First-principles data

## Hf3ZrSe8 (space group C2/m), sheet, 1 layer
PBE+D3(BJ) results
energy of cleavage: 0.44 J/m2

## AuCuSn2 (space group P-3m1), (10-10) surface, 7.5 Å film
PBEsol results
N(E) within ~0.2 eV of EF: 0.566 states/eV per atom

## SnGe (space group Pmma), neutral germanium-site vacancy, 32-atom host supercell
PBEsol results
N(E) within ~0.4 eV of EF: 0.288 states/eV per atom

## rock-salt LiH, neutral lithium-site vacancy, 54-atom host supercell
PBEsol results
average displacement of first-nearest-neighbor atoms away from the defect site: 0.124 Å
largest displacement of a host atom: 0.124 Å

## HfSeS (space group P2/m)
PBE+D3(BJ) results
crystal density: 6.951 g cm⁻³
mean distance to the closest neighbouring atom: 2.584 Å
mean S–neighbor distance (3 nearest neighbors): 2.547 Å
mean Se–neighbor distance (3 nearest neighbors): 2.664 Å

## TiTaGe2Si2 (space group C2), (100) surface, 4.3 Å film
WC results
N(E) within ~0.2 eV of EF: 0.434 states/eV per atom

## AlInGa₂O₆ (space group R3)
PBE results
calculated band gap: 2.73 eV

## Mg₅In (space group P6̄2m), tin atom occupying an indium lattice site, 1 out of 6
PBE results
remark: doubtful
N(E) within ~0.4 eV of EF: 0.381 states/eV per atom

## Hf₃ZrSSe₇ (space group Cm), free-standing 2D crystal, 1-layer
PBE results
orientationally averaged effective hole mass (harmonic average): 0.183 m₀

## 3R-NbSe2 (space group R3m), sheet, 2 layers
PBE+D3(BJ) results
remark: doubtful: the k-mesh, or the interpolation on it, may be too coarse
N(E) within ~0.2 eV of EF: 0.869 states/eV per atom

## InGaNSb (space group P3m1)
PBE+D3(BJ) results
calculated band gap: 0.00 eV

## C14 Laves phase ZrRu₂, (101̄0) surface plane, film 8.9 angstroms in thickness
SevenNet-0 (machine-learned potential) results
surface energy γ: 2.00 J/m2